Hg$_3$Mg$_8$MoTe$_{12}$ (space group P1, No. 1) / r²SCAN+rVV10 / magnetic moment per atom: 0.00 Bohr magnetons per atom
Dy$_2$Mn$_2$O$_7$ pyrochlore(331) surface / r²SCAN (remark: may be polar) / surface energy γ: 1.55 J/m^2
Ba$_5$BiNi$_2$(112) surface (space group I4/mcm, No. 140) / r²SCAN / work function: 2.16 eV
Y2Zr4C3N3 (space group P3m1), (01-14) surface / r²SCAN / r2SCAN-calculated hydrogen adsorption energy ΔE_H: -1.11 eV
rock-salt CaO (space group Fm-3m) / r²SCAN+rVV10 / conduction-band density of states effective mass: 1.32 m_0 / m*$_{DOS}$,h: 3.40 m_0 / smallest vertical gap to the next band up among states near the conduction band edge: 4.54 eV / m*$_e$ along the lightest axis: 0.57 m_0 / electron effective mass in the heaviest direction: 0.57 m_0 / energy of the lowest opposite-spin conduction state above the conduction band minimum: 0.00 eV; vs experimental value: CaO (phase not stated): electron mass = 0.68 m_e (700 to 800 K, polaron, Hall mobility)
AlCuF$_6$ (space group R-3, No. 148) / r²SCAN / formation energy per atom: -2.73 eV/atom
BiCa$_3$I$_3$ (space group Pm-3m, No. 221) / r²SCAN+rVV10 / K$_0$: 30 GPa
CN$_4$Ta$_5$ (space group R-3m, No. 166) / r²SCAN / formation energy per atom: -1.18 eV/atom